{"compound": "SrCaCu2P2(11-20) surface", "space_group": "P-3m1", "system": "4.0 Å thick film", "method": "HSE06", "theoretical E_g^dir [eV]": 1.665}
{"compound": "YAlN2", "space_group": "Pna21", "system": "Ga substituting for Y, 1 in 8", "method": "PBEsol", "ΔE_sub [eV]": 2.3}
{"compound": "ThPtAl(10-10) surface", "space_group": "P-62m", "system": "12.5 Å thick film", "method": "r2SCAN+SOC", "density of electronic states g(E) within roughly 0.2 eV on either side of the Fermi level [states/eV per atom]": 0.605}
{"compound": "Nb2Fe", "space_group": "I4/mcm", "method": "MEAM (force field)", "remark": "without LO-TO splitting", "highest phonon wavenumber at q = 0 (without LO–TO splitting) [cm^-1]": 249}
{"compound": "Ti5Ru3", "space_group": "P4/mmm", "method": "r2SCAN", "cell volume per atom [Å³/atom]": 15}
{"compound": "Au6Sn2Bi(001) surface", "space_group": "C2/c", "system": "14.0 Å thick film", "method": "HSE06", "density of electronic states g(E) within roughly 0.2 eV on either side of the Fermi level [states/eV per atom]": 0.286}
{"compound": "Pd5Te", "space_group": "Cmmm", "system": "point defect O_i^×, calculated in a cell of 36 atoms", "method": "PBEsol", "density of electronic states g(E) within roughly 0.4 eV on either side of the Fermi level [states/eV per atom]": 0.760}
{"compound": "Ba2Si (dibarium silicide)", "space_group": "Pnma", "system": "(001) facet, 5.0 Å thick film", "method": "PBEsol", "surface energy [J/m^2]": 0.4}
{"compound": "Sm2CrMoO8", "space_group": "I-4m2", "method": "PBEsol", "E_f [eV per atom]": -2.6}
{"compound": "Fe2Sn13", "space_group": "P-1", "system": "(100) surface, 13.6 Å film", "method": "N12", "remark": "doubtful: it includes the strain energy of another functional's geometry", "surface energy [J/m^2]": 0.4}
{"compound": "Y3PdAl3Si2(10-10) surface", "space_group": "P-62m", "system": "17.8 Å thick film", "method": "HSEsol", "density of electronic states g(E) within roughly 0.2 eV on either side of the Fermi level [states/eV per atom]": 0.282}
{"compound": "Zr2Co2Al", "space_group": "Immm", "system": "point defect B_i^×, 30-atom host supercell, chemical potentials taken from the elemental phases", "method": "AM05", "remark": "doubtful: it includes the strain energy of another functional's geometry", "formation energy E_f [eV]": -0.3}
{"compound": "Ca2BiF(001) surface", "space_group": "P4/nmm", "system": "8.8 Å thick film", "method": "optB88-vdW", "theoretical energy gap [eV]": 0.6}
{"compound": "Ni8Sb(001) surface", "space_group": "I4/mmm", "system": "3.6 Å thick film", "method": "r2SCAN+rVV10", "work function [eV]": 4.8}
{"compound": "MAX-phase Ti2GaN(10-10) surface", "system": "5.2 Å thick film", "method": "HSE06", "remark": "doubtful: it includes the strain energy of another functional's geometry", "surface energy [J/m^2]": 2.4}
{"compound": "LaZrSi(100) surface", "space_group": "P4/nmm", "system": "4.3 Å thick film", "method": "PBEsol", "surface energy [J/m^2]": 1.3}
{"compound": "MnGaGe", "space_group": "I4/mmm", "method": "HSE12s", "net spin moment [Bohr magnetons per atom]": 1.2, "lab value": "MnGaGe (Cu2Sb type, P4/nmm): saturation moment per atom 0.553 μB"}
{"compound": "LuAuAl", "space_group": "P31m", "method": "r2SCAN", "unit-cell edge length a [Å]": 7.103, "unit cell dimension c [Å]": 4.080}
{"compound": "Ga4Al3P3Sb4", "space_group": "R3m", "system": "point defect Si_P (site 3 of 3), 16.7% Si doping", "method": "r2SCAN+D3(BJ)", "theoretical HOMO-LUMO gap [eV]": 0.000}
{"compound": "Heusler MnCo2Si", "space_group": "Fm-3m", "system": "point defect Au_Si, on 1 of 8 sublattice sites", "method": "BEEF-vdW", "density of electronic states g(E) within roughly 0.4 eV on either side of the Fermi level [states/eV per atom]": 0.454, "spin polarization P close to the Fermi level [%]": 55.57, "total spin magnetic moment of the cell [μ_B]": 37.15, "largest on-site spin moment [μ_B]": 3.052}
{"compound": "ZrSn2S2Se4", "space_group": "C2/m", "system": "atomically thin sheet, 2 layers thick", "method": "HISS", "theoretical energy gap [eV]": 1.3}
{"compound": "orthorhombic ZnSiN2", "space_group": "Pna21", "system": "Bi substituting for Zn, 1 in 8", "method": "HSE06", "unit-cell edge length a [Å]": 5.285, "lattice constant b [Å]": 6.389, "unit cell dimension c [Å]": 5.097, "mean distance between the dopant and its 4 nearest neighbours [Å]": 2.394, "atomic volume change ΔΩ/Ω_0 [%]": 4.466}
{"compound": "LuBiO2", "space_group": "R-3m", "method": "vdW-DF-cx", "C33 [GPa]": 267.6, "C44 [GPa]": 17.44, "polycrystalline Poisson's ratio ν (Hill average)": 0.345, "polycrystalline longitudinal elastic wave velocity v_l [km s⁻¹]": 4.138, "speed of sound (shear waves, polycrystal) [km s⁻¹]": 2.011, "elastic-constant Debye temperature T_D [K]": 258.7}
{"compound": "β-aluminum titanate", "space_group": "Cmcm", "system": "point defect Cr_Al, 8.33% Cr doping", "method": "PBEsol", "remark": "doubtful", "theoretical maximum gap around the Fermi energy [eV]": 1.592}